Simulation summary

Q: What does HISS give for N on O's site with added H near the interface of amorphous SiO2 on β-Ga2O3(-201) (3.1 Å into the β-Ga2O3 from interface 1) (remark: one site in one model; shallow levels aren't counted; the passivant doesn't stay bonded at the defect)?
A: The stable defect charge with Fermi energy at the valence band top of β-Ga2O3 is 2 e and the preferred charge state for Fermi level at CBM (β-Ga2O3) is 0.00 e.